DFT results

amorphous In-Ga-Zn oxide (In:Ga:Zn = 3:2:1), O atom (bonded to 3 In and 1 Ga at 1.87 to 2.29 Å), defect-free, quenched sample 3 / r²SCAN with semicore states (remark: such values missed their lab check; a learned potential made the glass) / C_Q(¹⁷O) 2.48 MHz
pristine Rh(111), band of the up-and-down vibration of H bonded to three Rh (one mode per cell) at the reacting site after the step H2O → OH* + H* (H2O dissociates at a bond to H), computational cell 1.0 nm² in area / DFT-PBEsol (remark: not checked against measurements; the product may have lower forms) / IR intensity per cell with the field normal to the surface 0.1 km/mol
aqueous oxidation of the Si-Si bond of Si(OH)3-SiH2CH3 (a cluster model of carbon-doped silicon) by H2O2, reactants plus 3 explicit H2O, etchant conc. 1 M, multistep oxidative route / r²SCAN-D4/SMD//B3LYP-D4 (remark: this method missed its lab check; the change with temperature is unreliable) / base-10 logarithm of the per-bond Eyring rate in s⁻¹ at 80 °C and an etchant concentration of 1 mol L⁻¹ 1.4
OH/H-terminated Si0.5Ge0.5(100) (OH on Si and H on Ge of each dimer, alternating sides along the row), F atom (in C5H2F6O2; bonded to C; one of 6 alike) of reacted hexafluoroacetylacetone (enol) (inserted into a surface Ge-Si bond), adsorbate coverage of 0.82 per nm² / r²SCAN on r²SCAN+rVV10 geometries (remark: one random arrangement of the alloy; other products may be lower) / ground-state Bader charge of F -0.67 e / Bader charge of F with the core hole (hole charge included) 0.07 e / adsorbate Bader electron gain in the core-hole state (overstates charge transfer) 0.14 / initial-state ΔBE(F 1s) range across like atoms (max − min) 0.76 eV
interstitial H in amorphous In-Si oxide (In:Si = 5:1), 155-atom sample no. 2, Fermi level at the conduction band minimum, against ½H2 / DD-PBE0 (remark: a learned potential made the glass; not checked against measurements; includes a lasting rearrangement of the glass) / E_form at the most stable site (OH beside 2 trapped e⁻, q = -1) -0.79 eV
gaseous Sn(dmae), name: (2-dimethylaminoethoxo)tin / ωB97M-V//ωB97X-D3(BJ) (remark: not checked against measurements) / adiabatic ionization potential 5.40 eV
silicon carbodiimide nitride (Aea2), Pt at the C position / DD-RSH-CAM (remark: the carriers may be the host's own; a charge may not be stable) / highest stable charge state 2 e / lowest stable charge state q -4 e
HCHO* dissociation to CH2* and O* on the Ir(111) surface with 1.9 preadsorbed EtCp ligands per nm², slab area 1.61 × 10⁻¹⁴ cm² per cell / RPBE//rev-vdW-DF2 (remark: an adsorbed state may be short-lived) / E_a,rev (from separately adsorbed products) 1.42 eV
monoclinic zirconia (P2_1/c), Ti at the Zr position neighboring Si at the Zr position, charge -1, spin 1/2, about C1 symmetry, nucleus: O with 1 Ti at 2.01 Å and 2 Zr at 2.08 to 2.12 Å, 2.01 Å from the atom with the most spin / DFT-HSE06 / net p-electron spin within the atom's projector augmented-wave sphere -0.003 electrons
beta-gallium oxide, Zr at the Ga position neighboring Ca at the Ga position, charge +1, spin 1/2, on the Ga site with 6 O at a mean 2.00 Å and the Ga site with 6 O at a mean 2.00 Å, about C1 symmetry, nucleus: O with 3 Ga at 1.84 to 1.97 Å, 2.77 Å from the atom with the most spin / r²SCAN on HSE06 geometries (remark: in a test radical the isotropic part was over 25% off the all-electron value) / isotropic part of the ¹⁷O hyperfine tensor -20.1 MHz / A_dip(¹⁷O) (A∥ = A_iso + 2A_dip) -17.6 MHz
otherwise hydrogen-terminated Si(110) surface, band of the Si-H stretch of SiH bonded to Ge and two Si (one mode per cell) beside the reacting site before the step Si2H6(g) → Si2H5* + H* (at two bonded surface atoms (bare Ge and bare Ge)), computational cell 1.3 nm² in area / r²SCAN+rVV10 (remark: not checked against measurements) / IR intensity per cell with the field normal to the surface 10 km/mol
cubic indium oxide, missing In atom neighboring Zn at the In position, on In bonded to 6 O at 2.18 Å on average and In bonded to 6 O at 2.19 Å on average, magnetization 3 μB per cell at charge +1 and 2 μB per cell at charge 0 / DFT-HSE06 (remark: the same atoms are lower as another defect; the spin is unsure) / donor level (+/0) above E_v 0.77 eV / donor level (+/0) below E_c 1.84 eV
Ti solute at the fcc Al Σ3 (111)[1-10] STGB (coherent twin), substituted for Al, areal solute concentration 7.24 atoms/nm² / DFT-r2SCAN (remark: the solute's site lies off the boundary plane) / shortest Ti–Al interatomic distance 2.80 Å / shortest Ti–Ti interatomic distance 2.82 Å / grain boundary expansion relative to the clean boundary, measured along the boundary normal -0.02 Å
WSe2 in the monolayer limit, one impact of a neutral 25 eV Kr atom, incidence along the surface normal, lateral distance 0.51 Å to an Se at the top and 1.48 Å to a W 1.7 Å below the top, slab temperature 0 K, at peak projectile force / RPBE on r²SCAN geometries (remark: not checked against measurements; one trajectory, not a mean) / potential energy change ΔE_pot from the resting slab and far-off projectile 13.34 eV
hafnium diboride (P6/mmm), interstitial Cl diffusion, in the direction of most rapid transport, [001] / RPBE + harmonic transition-state theory on rescaled r²SCAN geometries and vibrations (remark: not checked against measurements; most of the impurity would be trapped at vacancies, so a measured diffusivity would be lower) / common logarithm of the diffusion constant in m² s⁻¹ at 100 °C -20.2 / common logarithm of the diffusion constant in m² s⁻¹ at 400 °C -13.9 / common logarithm of the diffusion constant in m² s⁻¹ at 800 °C -11.0 / apparent activation energy of the diffusion coefficient at 400 °C 1.04 eV / log₁₀[D₀/(m² s⁻¹)] at 400 °C -6.1
clean tungsten (110) surface, ordered monolayer of the thiol C18H38S (R-SH → RS* + ½ H2, R = octadecyl), molecular coverage 4.72 nm⁻², 1 per periodic cell / rev-vdW-DF2 (remark: not checked against measurements) / grafting energy per molecule from the vapour onto the ungrafted surface (favourable when negative) -3.86 eV / grafting energy per unit area from the vapour onto the ungrafted surface (negative = favourable) -18.2 eV/nm² / surface work function prior to functionalisation 5.06 eV